First-principles data

## amorphous HfO2 with 6.7 OH per nm², Zr atom (in Cl3Zr; bonded to 3 Cl, and to 2 O of the surface) of the adsorbed product of the step O-H* + ZrCl4 → O-ZrCl3* + HCl, coverage 0.84 per nm²
r²SCAN+rVV10 results
remark: one small patch, and a learned potential made the glass; the product may have lower forms
shortest Zr–Cl bond: 2.37 Å
length of the longest zirconium–chlorine bond: 2.50 Å
min. Zr-O bond length (to surface): 1.86 Å
longest Zr–O(surf) bond length: 2.16 Å
height above the topmost non-hydrogen atom of the adsorbate-free surface: 0.4 Å